We ran rev-vdW-DF2 on CrB [Cmcm] (+3% shear strain between [001] and [100]) and found that its electronic density of states near the Fermi level (within about 0.2 eV) is 0.675 states/eV per atom and its average electron speed at the Fermi level is 3.334 10⁵ m/s. When Pt₅Zn₃ [No. 65] (under uniaxial strain of +2% in the [001] direction, other dimensions fixed) is calculated with WC, the calculated band gap is 0.00 eV. When HfRuSi [No. 62] is calculated with DFT-r2SCAN, the average volume per atom is 15.7 Å3/atom. When TlHgF3 [Pm-3m] is calculated with DFT-PBEsol, the bulk elastic modulus is 63 GPa. We ran PET-OMat-S (machine-learned potential) on AlPt₂ [No. 62] and found that its average volume per atom is 14.9 Å3/atom. We ran DFT-HSE06 on zinc-blende Si₀.₅Sn₀.₅ (+0.75% (111) biaxial strain) and found that its calculated lowest direct band-gap energy E_dir is 1.274 eV, its harmonic mean of the directional hole effective masses is 0.133 m_0, its energy difference ΔE with respect to the unstrained lattice is 1.393 meV per atom and its mean biaxial stress (tension positive) is 1.125 GPa. We ran DFT-r2SCAN on CoRh [No. 62] and found that its bulk elastic modulus is 241 GPa. We ran DFT-r2SCAN on FeIO₆Rb [No. 149] (at a pressure of 5 GPa) and found that its max. atomic spin moment ms is 1.790 μB and its median photon energy hν for optical transitions is 5.398 eV. We ran LDA+SOC on AgAl₂Ba [No. 166] and found that its formation enthalpy is -0.25 eV per atom. We ran DFT (LDA) on LiCu2AgZrSe4 [P-42m] and found that its calculated band gap is 1.13 eV. We ran DFT-r2SCAN on AuCuNiSr [No. 6] (+1% (100) biaxial strain) and found that its average volume per atom is 21.1 Å3/atom. When Hf₈Pt [No. 139] is calculated with DFT-r2SCAN, the formation enthalpy is -0.12 eV per atom. We ran DFT-HSE06 on HfMoSi [No. 189] and found that its electronic density of states near the Fermi level (within about 0.2 eV) is 0.710 states/eV per atom. We ran DFT-PBEsol on Ca₄NiSe₆ [No. 167] and found that its single-crystal elastic constant C44 is 10.96 GPa, its VRH Poisson's ratio is 0.355, its longitudinal wave speed cL in a polycrystal is 3.599 km/s, its transverse acoustic velocity vT in polycrystalline form is 1.708 km/s and its elastic Debye temperature θD is 200.7 K. When Cu₂Ru [No. 164] (keeping the NiCu₂ lattice) is calculated with mBEEF, the electronic density of states near the Fermi level (within about 0.2 eV) is 0.683 states/eV per atom and the average electron speed at the Fermi level is 5.056 10⁵ m/s. When NaLiBeGeSe4 [I-4] (+1% uniaxial strain along [001]) is calculated with revTPSS, the harmonic mean of the directional hole effective masses is 0.655 m_0, the energy difference ΔE with respect to the unstrained lattice is 0.051 meV per atom and the uniaxial normal stress (compression negative) is 0.124 GPa.